Task: estimate the r²SCAN result for monoclinic MgSnZn2O4 (010) (space group Cm, no. 8) (thickness t = 5.0 Å).
Answer: ionization potential 4.89 eV

Q: What does HSE06 give for tin at the aluminum position (SnAl) (site 2 of 2) in monoclinic Sc3InAl2N6 (space group Pm, no. 6) (1 out of 8) (remark: doubtful: the cell isn't fully relaxed)?
A: The calculated largest eigenvalue gap in the neighborhood of the Fermi level is 2.201 eV and the calculated energy gap between occupied and unoccupied states is 0.000 eV.

Task: estimate the r²SCAN+rVV10 result for rhombohedral RuNi3GeSi3 (space group R3, no. 146).
Answer: average DOS within approximately ±0.4 eV of the Fermi level 0.314 states/eV per atom

Task: estimate the HSE12s result for orthorhombic Ag2GeSTe2 (010) (space group Cmc2_1, no. 36) (thickness t = 7.3 Å).
Answer: calculated E_gap 1.49 eV

Task: estimate the PBEsol result for arsenic at the germanium position (AsGe) in tetragonal Fe4IrCoGe2 (space group P-4m2, no. 115) (1 out of 8) (remark: doubtful).
Answer: net spin magnetisation per cell 40.02 Bohr magnetons

Task: estimate the HISS result for tetragonal Cu5Al4 (space group I4/mmm, no. 139).
Answer: calculated E_gap 0.00 eV

Q: What does N12 give for tetragonal Sc3ZnAl2 (110) (space group P4/mmm, no. 123) (thickness t = 9.3 Å)?
A: The E_vac − E_F is 3.47 eV.

Task: estimate the PBEsol result for tin at the bismuth position (SnBi) in tetragonal Ti2Bi (space group I4/mmm, no. 139) (1 out of 10).
Answer: substitutional energy -0.40 eV